First-principles data

PBEsol on r2SCAN+rVV10 geometries gives Y dopant on the Hf site at the 180° (010) domain wall in orthorhombic Pca2_1 Hf₀.₅Zr₀.₅O₂ (tetragonal pattern kept, polar layers in register, cations ordered in planes alternating along c, -2% biaxial strain across the polar axis, charge -1, defect at (0, 0, 0) of the non-polar parent cell, one defect per 53 Å² of wall) (remark: not checked against measurements; uncorrected for its images' field, which can attract the wall) an abs(ΔE) between the two domains of 0.007 eV. PBEsol on r2SCAN+rVV10 geometries predicts that Si in place of Hf at the 180° domain wall on (010) in polar orthorhombic (Pca21) HfO2 (with the tetragonal pattern kept and the polar layers in register, at -2% biaxial strain across the polar axis, charge 0, defect at (0, 0, 0) of the non-polar parent's cell, one defect per 52 Å² of wall) (remark: not checked against measurements) has an abs(ΔE) between the two domains of 0.001 eV. r2SCAN+rVV10 predicts that Si dopant on the Hf site at the 180° (010) domain wall in orthorhombic Pca2_1 Hf₀.₅Zr₀.₅O₂ (tetragonal pattern kept, polar layers in register, cations ordered in planes alternating along c, -1% biaxial strain across the polar axis, charge 0, defect at (0, 0, 0) of the non-polar parent cell, one defect per 53 Å² of wall) (remark: not checked against measurements) has an abs(ΔE) between the two domains of 0.000 eV.